Calculated properties

formula, space group, method, remark, enthalpy of formation [eV/atom]
SrCu2Sn, P63/mmc, r2SCAN, -, -0.3
MoMnIrSi, F-43m, r2SCAN, doubtful, -0.5
SbSe, C2/m, TM, doubtful: it includes the strain energy of another functional's geometry, -0.1
FePt4Ni7, P-1, PBEsol, -, -0.1
Cu2AlTeSe2, Cmc21, MACE-MPA-0 (machine-learned potential), -, -0.4
Ca3NbVO8, Cm, r2SCAN, -, -3.1
CrSb3SeS7, R3m, mBEEF, doubtful: it includes the strain energy of another functional's geometry, -0.3
Mg5Pb3S4Se2Te2, I4mm, HSE06, doubtful: it includes the strain energy of another functional's geometry, -0.9